First-principles data

Task: estimate the r2SCAN result for the rhodium zinc germanide Rh4Zn3Ge (space group I4/mmm).
Answer: absorption of a small sphere in water (400 to 700 nm) 16 μm²/μm³ and absorption of a small sphere in water (700 to 1350 nm) 7.6 μm²/μm³

Task: estimate the r2SCAN result for the lanthanum tin iodide La5Sn3I (space group P63/mcm).
Answer: absorption of a small sphere in water (400 to 700 nm) 16 μm²/μm³ and absorption of a small sphere in water (700 to 1350 nm) 5.8 μm²/μm³

Q: What does r2SCAN give for Mg4Pd7Ga6 (space group Im-3m)?
A: The absorption of a small sphere in water (400 to 700 nm) is 20 μm²/μm³ and the absorption of a small sphere in water (700 to 1350 nm) is 3.8 μm²/μm³.

Task: estimate the r2SCAN result for the titanium vanadium nitride TiV3N4 (space group Pm-3m).
Answer: absorption of a small sphere in water (400 to 700 nm) 21 μm²/μm³ and absorption of a small sphere in water (700 to 1350 nm) 3.7 μm²/μm³

Q: What does r2SCAN give for CaGa4Al intermetallic (space group P6/mmm)?
A: The absorption of a small sphere in water (400 to 700 nm) is 7.0 μm²/μm³ and the absorption of a small sphere in water (700 to 1350 nm) is 2.5 μm²/μm³.

Task: estimate the r2SCAN result for Ir2HfAl intermetallic (space group P4/mmm).
Answer: absorption of a small sphere in water (400 to 700 nm) 12 μm²/μm³ and absorption of a small sphere in water (700 to 1350 nm) 3.8 μm²/μm³

Q: What does r2SCAN give for the calcium platinum aluminum germanide CaPt2AlGe (space group P4/nmm)?
A: The absorption of a small sphere in water (400 to 700 nm) is 31 μm²/μm³ and the absorption of a small sphere in water (700 to 1350 nm) is 5.6 μm²/μm³.

Q: What does r2SCAN give for YPt3Zn2 intermetallic (space group P6/mmm)?
A: The absorption of a small sphere in water (400 to 700 nm) is 19 μm²/μm³ and the absorption of a small sphere in water (700 to 1350 nm) is 4.8 μm²/μm³.